Calculated properties

RPBE gives Pd at the coincidence interface of Mo(110) with Ta-terminated WC-type TaN(0001) (one solute atom per 1.05 nm², matched at 15:14 surface cells, rotated by 0.4°, TaN strained by 1.4% and -0.7%) (remark: not checked against measurements; an idealized interface, with no sites tried inside the TaN) a segregation energy at the most stable site, relative to a substitutional site in bulk Mo (negative = favorable segregation) of -0.67 eV.

DFT (PBEsol) gives Co segregated to the coincidence interface between Mo(110) and Si-terminated 3C-SiC(111) (interfacial solute density of one atom per 0.84 nm², 6:5 surface cells in coincidence at 19.5°, SiC side strained by 2.3% and 0.2%) (remark: not checked against measurements; an idealized interface, with no sites tried inside the SiC) a segregation energy at the most stable site, relative to a substitutional site in bulk Mo (negative = favorable segregation) of -0.72 eV.

r2SCAN meta-GGA gives Ga at the [-111] Σ13 (431) symmetric tilt grain boundary in bcc Mo (Mo substitutional site, 2.9 Å off the boundary plane, 1 solute/1.01 nm²) (remark: this method missed its lab check) a solute segregation energy, referenced to a substitutional site in bulk Mo (negative values favour segregation) of -0.05 eV.

r2SCAN meta-GGA predicts that Au at the Mo(001)/TiN(001) coincidence interface (solute on the most compressed Mo site, one per 0.79 nm², 8:9 cell match, 45° rotation, TiN strain -0.7% and -0.7%) (remark: not checked against measurements; an idealized interface, with no sites tried inside the TiN) has a solute segregation energy, referenced to a substitutional site in bulk Mo (negative values favour segregation) of -0.55 eV.

r2SCAN meta-GGA predicts that interfacial V in the Mo(110)/Si3N4(0001) coincidence interface (beta polymorph of Si3N4) (substitution at the most open Mo site, coverage one solute per 1.05 nm², 15 and 2 surface cells matched, relative rotation 19.5°, Si3N4 strained 3.6% and 1.5%) (remark: not checked against measurements; an idealized interface, with no sites tried inside the Si3N4) has a solute segregation energy, referenced to a substitutional site in bulk Mo (negative values favour segregation) of 0.11 eV.

RPBE gives Ru at the coincidence interface of Mo(110) with N-terminated wurtzite AlN(000-1) (one solute atom per 0.84 nm², matched at 6:5 surface cells, rotated by 19.5°, AlN strained by 1.4% and -0.6%) (remark: not checked against measurements; an idealized interface, with no sites tried inside the AlN) a segregation energy at the most stable site, relative to a substitutional site in bulk Mo (negative = favorable segregation) of -0.58 eV.